(0001) face of beta-Si3N4 carrying 6.0 OH sites and 6.0 NH sites per nm², band of the N-H stretch of hydrogen-bonded NH bonded to two Si (one mode per cell) at the reacting site after the step O-H* + Hf(NMe2)4 → O-Hf(NMe2)3* + HNMe2, 1.5 nm² surface cell by PBEsol (remark: not checked against measurements; the product may have lower forms) -> infrared intensity (per cell, field normal to the surface) 59 km/mol
hydroxylated (101) face of α-cristobalite SiO2 with 4.9 OH nm⁻² present as single silanols, band of the torsion of OH bonded to Hf (the higher in wavenumber of 2 such; one mode per cell) at the reacting site before the step O-HfCl(OH)2* + H2O → O-Hf(OH)3* + HCl (earlier: HfCl4 binds at O-H and loses Cl as HCl, then H2O replaces the grafted group's Cl with OH, releasing HCl (twice)), 1.6 nm² surface cell by rev-vdW-DF2 (remark: not checked against measurements; less sure, as it couples to atoms that were held) -> infrared intensity (per cell, field normal to the surface) 11 km/mol
amorphous InGaZnO4 surface carrying 6.9 × 10¹⁴ OH/cm², band of the Mo-O stretch of O bonded to Ga and Mo (mixed with the Ga-O stretch of O bonded to Ga and Mo; bend of OH bonded to two Zn; one mode per cell) at the reacting site before the step O-MoO2Cl* + H2O → O-MoO2(OH)* + HCl (earlier: MoO2Cl2 binds at O-H and loses Cl as HCl), 1.2 nm² surface cell by rev-vdW-DF2 (remark: not checked against measurements; one small patch, and a learned potential made the glass) -> infrared intensity (per cell, field normal to the surface) 7.9 km/mol
Si(110) surface with all other sites capped by H, band of the antisymmetric deformation of CH3 bonded to Si (2 modes per cell) at the reacting site after the step SiH3CH3(g) → SiH3* + CH3* (at two bonded surface atoms (bare Si and bare Si)), 1.3 nm² surface cell by r2SCAN+rVV10 (remark: not checked against measurements; the product may have lower forms) -> infrared intensity (per cell, field normal to the surface) 1.1 km/mol